When Al$_2$C$_2$Ta (C2/c, #15) is calculated with SCAN (remark: doubtful: it includes the strain energy of another functional's geometry), the formation energy from the elements is 0.0 eV/atom. When CClSb (I4mm) is calculated with rVV10, the formation energy from the elements is 1.0 eV/atom. When NaBe4Bi3 (R-3m) is calculated with SCAN (remark: doubtful: it includes the strain energy of another functional's geometry), the formation energy from the elements is 0.3 eV/atom. We ran HSE06 on GaMg$_2$Y$_3$ (P$\bar{3}$m1, #164) and found that its formation energy from the elements is -0.3 eV/atom.